First-principles data

Sn2Ge3SeTe4 (Imm2), (100) surface, 8.4 Å film by HSE06 hybrid DFT (remark: doubtful) -> ionization energy 4.62 eV
MgZrN2 (I41/amd), (110) surface, 4.7 Å film by HISS -> ionization energy 4.30 eV
RhAsTe, thin (001)-oriented layer, approximately 12 Å thick, with P on the outermost As sites by HISS -> ionization energy 5.33 eV
NaGeSb (10-10) (#186), 7.0 Å thin film by MS-PBEl -> ionization energy 3.72 eV
InB4Sb5 (100) (#44), 7.5 Å thin film by HSE12 (remark: doubtful: this k-mesh is coarse for a metal) -> ionization energy 5.29 eV
Cu2CrS4, neutral chromium monovacancy in a sheet, 28-atom simulation cell by HSE06 hybrid DFT (remark: doubtful) -> ionization energy 6.05 eV
CaPtH4 (100) (#71), 7.7 Å thin film by HSE06 hybrid DFT -> ionization energy 6.00 eV
YLuO3 (0001) (#148), 9.9 Å thin film by DFT (PBEsol) -> ionization energy 3.52 eV
Na4TlI5 (Immm), (100) surface, 9.1 Å film by r2SCAN+rVV10 -> ionization energy 5.19 eV
CdSn2Te3 (100) (#139), 8.8 Å thin film by DFT (PBEsol) -> ionization energy 4.38 eV
Zn2Ge3O8 (100) (#12), 4.8 Å thin film by HISS -> ionization energy 8.05 eV
Hg2Zn3S5 (Imm2), (100) surface, 5.9 Å film by r2SCAN+rVV10 -> ionization energy 6.11 eV
ZnTiO3 (010) (#2), 9.7 Å thin film by optB86b-vdW -> ionization energy 7.32 eV
CsIF (110) (#139), 12.3 Å thin film by PBEsol+D3 -> ionization energy 4.92 eV
Re2SSeTe2 (#2), two-dimensional structure, 3 layers thick by HISS -> ionization energy 5.50 eV
Pb3CdSSe3 (#44), two-dimensional structure, thickness 1 layer by HLE17 (remark: doubtful) -> ionization energy 5.76 eV
HfTe (11-20) (#187), 7.4 Å thin film by HSE06 hybrid DFT -> ionization energy 3.63 eV
BaCaSi (100) (#62), 12.7 Å thin film by HISS+SOC -> ionization energy 3.82 eV
KLaS2 (11-20) (#166), 12.7 Å thin film by r2SCAN+D3(BJ) -> ionization energy 4.57 eV
Sr2ZnPBi (110) (#36), 8.5 Å thin film by r2SCAN+rVV10 -> ionization energy 2.64 eV
KLiPdCl6 (P312), (11-20) surface, 6.3 Å film by r2SCAN meta-GGA -> ionization energy 7.42 eV
Th2Al2C3 (010) (#58), 5.8 Å thin film by r2SCAN meta-GGA -> ionization energy 3.24 eV
CeSi (010) (#62), 3.8 Å thin film by r2SCAN+SOC -> ionization energy 2.92 eV
Cs2PoCl2Br4 (101) (#139), 6.3 Å thin film by HSE06 hybrid DFT -> ionization energy 6.96 eV